DFT results

Q: What does r²SCAN give for the ZnMg2BN3 (20-21) surface (P63/mmc) (remark: may be polar)?
A: The surface energy σ is 1.38 J/m^2.

Q: What does r2SCAN+rVV10 give for the In2Zn3Te6 (100) surface (C2)?
A: The surface energy σ is 0.48 J/m^2.

Task: estimate the r²SCAN result for the (010) surface plane of SrB4O7 (strontium tetraborate) (Pmn21).
Answer: surface energy σ 0.91 J/m^2

Task: estimate the r²SCAN result for the (0001) surface of Ba5Ga5Sb (P-6m2).
Answer: surface energy σ 0.42 J/m^2